Calculated properties

Crystal & Symmetry & System & Method & Calculated electronic band gap [eV] \\
\hline
BaBi$_{2}$S$_{5}$Sr & Cm & sheared by +2.4% between the [100] and [010] axes & DFT-HSE06 & 2.01 \\
NP$_{3}$Pt$_{2}$ & P2$_{1}$ & ε_[010] = -4.5%, uniaxial & LAK & 0.51 \\